crystal & symmetry & system & method & theoretical Eg (direct) [eV] \\
\hline
potassium nickel fluoride K2NiF6 & Fm-3m & (110) surface, 5.7 Å thick film & DFT-r2SCAN & 2.601 \\
InBN2 & I-42d & - & HSEsol & 3.095 \\
YbZn2As2 & P-3m1 & (11-20) surface, 8.3 Å film & HISS & 1.530 \\
Ga5PAs3Sb(010) surface & Cm & 4.0 Å thick film & HISS+SOC & 2.487 \\